PBE0-D3(BJ) on r²SCAN+rVV10 geometries gives one Ar atom in amorphous SiO2 (low density) (deepest energy well in a single cell, centered 3.39 Å from the closest atom of the undisturbed matrix, with a closest contact of 3.40 Å between Ar and O) (remark: not checked against measurements; the glass is a bond-switching model) an insertion energy (from the gas phase, negative when bound) of -0.22 eV.

RPBE on rescaled r²SCAN geometries gives one B atom captured by the Ni monovacancy in trinickel silicide [Pm-3m] (8 Ni and 4 Si around B, counting Ni vacancy formation relative to pure Ni, B chemical potential set by its α-rhombohedral phase) (remark: not checked against measurements) a solution energy without ZPE correction of 1.05 eV.

r²SCAN+rVV10 on rescaled r²SCAN geometries predicts that Br bound to a monovacancy in tungsten [Im-3m] (bromine uptake from gaseous Br2 at a site bordered by 14 W, counting the cost of creating the vacancy) (remark: not checked against measurements) has a solution energy without ZPE correction of 4.76 eV and an impurity solution energy after r2SCAN zero-point correction of 4.77 eV.

PBEsol on r²SCAN geometries predicts that Sn in an interstitial position in molybdenum disilicide [I4/mmm] (remark: not checked against measurements; may not be converged with the cell's size; a lower, disordered structure isn't counted; it pushes an atom of Si off its site) has a solution energy of Sn relative to bulk Sn of 7.32 eV.

PBEsol on r²SCAN geometries gives an extra Mg atom in hydrogenated amorphous silicon nitride (SiN:H) with 20% H (charge 0, mean over cells' lowest sites) (remark: not checked against measurements; the glass is a bond-switching model; the guest binds to a flaw of the glass in some cells) a solution energy relative to bulk Mg of -0.74 eV and an E_sol (ref. free Mg atom) of -2.46 eV.

PBEsol on r²SCAN geometries predicts that an added Mo atom in a-HfSiO4 (charge +4, Fermi level at the gap centre, ⟨lowest-energy site⟩ averaged over the simulation cells) (remark: not checked against measurements; a learned potential made the glass) has a solution energy relative to bulk Mo of 3.95 eV and an E_sol (ref. free Mo atom) of -3.16 eV.

DFT-r2SCAN predicts that an added Mo atom in a-TiN (geometry-optimized from the largest cavities, site average) (remark: not checked against measurements; a learned potential made the glass; the glass settled further at some sites) has a solution energy relative to bulk Mo of 1.02 eV.

PBEsol on r²SCAN geometries predicts that a Zr dopant on an Al site in copper dialuminide [I4/mcm] (chemical potentials bounded by the elemental phases or spontaneous vacancy formation, competing compounds not considered) (remark: not checked against measurements) has a solution energy of Zr under Cu-rich conditions, relative to bulk Zr of -0.80 eV and a solution energy of Zr under Al-rich conditions, relative to bulk Zr of -0.54 eV.